Ag6Au7 (R-3m), (11-20) surface; r2SCAN; work function 4.75 eV
monoclinic Zr2Ni6Cu (20-1) (C2/m, no. 12), no spin; r2SCAN; work function 4.18 eV
tetragonal CdIn2GeN4 (I-42m, no. 121); phonons at Γ and the response to a field (r²SCAN+rVV10); static permittivity entered in the AMSET transport calculation 12.9; polar phonon effective energy ħω_eff 68 meV
zinc-blende GeSi (F-43m, no. 216); r²SCANh; theoretical direct band gap 2.70 eV; theoretical band gap in the presence of spin-orbit coupling 1.12 eV; ρ 3.95 g/cm3; formation energy ΔEcp relative to the most competing phases 11 meV/atom; vs measured: Si0.5Ge0.5 (alloy, amorphous): optical gap 1.45 eV (film, hydrogenated a-Si,Ge:H, about 50 at.% Ge, glow discharge, Tauc plot)
triclinic Ag4Hg3Sn2Se9 (P1, no. 1); r²SCAN+rVV10; net spin moment 0.00 μ_B/atom
orthorhombic Mg3ZnS4 (Pmn21, no. 31), temperature: 900, bands: hse06, carriers: electrons, doping: 19; phonons at Γ and the response to a field (r²SCAN+rVV10); static permittivity entered in the AMSET transport calculation 6.8; polar phonon effective energy ħω_eff 50 meV
tetragonal TlPb4Se5 (I4/m, no. 87); r²SCAN, from the Fermi surface; directionally averaged Drude plasma energy 2.27 eV
ZrFeSi (Pnma); r²SCAN+DMFT at 600 K with a fixed double counting, paramagnetic, with an assumed rate for phonons; ρ_DMFT(600 K) 140 μΩ·cm
tetragonal Sc3MgIn4 (I4/mmm, no. 139); r²SCAN+rVV10; volume 21.8 A^3/atom
Sc5SiS4 (I4/m); linear response in r²SCAN; r2SCAN e-ph coupling parameter λ (incl. SOC correction, if any) 0.36
BaLu2O4 (Pnma); r²SCAN0; theoretical bandgap energy 5.78 eV
monoclinic Tb5Ru2O12 (C2/m, no. 12), gap: own, wavelength: 193, period: 100, width: 30, height: 150; r²SCAN, with independent particles; film refractive index at 193 nm 2.50; film extinction coefficient at 193 nm 0.87